- shorted MIM capacitor with a wurtzite AlN(0001) dielectric and Pt(111) electrodes, 8 cation planes thick, fcc Pt strained to fit the film, abrupt single-domain model, with 1/3 H added for each outermost cation at its top interface, polarized toward the top interface, at the interface that the polarization points toward: r2SCAN+rVV10 (remark: not checked against measurements; an electrode reconstructed) H(film)–Pt(electrode) contacts per unit interface area 12.0 per nm², closest H(film)···Pt(electrode) contact 1.78 Å, mean contact distance d(H_film–Pt_electrode) 1.79 Å, Al(film)–Pt(electrode) contacts per unit interface area 24.0 per nm², closest Al(film)···Pt(electrode) contact 2.58 Å, mean contact distance d(Al_film–Pt_electrode) 2.75 Å
- ferroelectric orthorhombic (Pca2_1) Hf<sub>0.5</sub>Zr<sub>0.5</sub>O<sub>2</sub>(111) sandwiched between short-circuited Pt(111) electrodes, 6 cation planes thick, ordered alloy, fcc Pt strained to fit the film, abrupt single-domain model, polarization counted from cubic fluorite, with 1/2 H added for each outermost cation at its top interface, polarized toward the top interface, at the interface that the polarization points toward: r2SCAN+rVV10 (remark: not checked against measurements; an electrode reconstructed) H(film)–Pt(electrode) contacts per unit interface area 6.6 per nm², closest H(film)···Pt(electrode) contact 1.77 Å, mean contact distance d(H_film–Pt_electrode) 1.83 Å, O(film)–Pt(electrode) contacts per unit interface area 4.4 per nm², closest O(film)···Pt(electrode) contact 2.10 Å, mean contact distance d(O_film–Pt_electrode) 2.13 Å